| compound | symmetry | case | method | average DOS within approximately ±0.4 eV of the Fermi level [states/eV per atom] |
|---|---|---|---|---|
| Ca2Rh3AlSi4 | P-4m2 | neutral Rh-on-Ca antisite, 30-atom cell | DFT-HSE06 | 0.361 |